Computed values

* gallium(III) nitride: PBE ε(0) 10.8 [measured: static permittivity = 8.9 (2H)]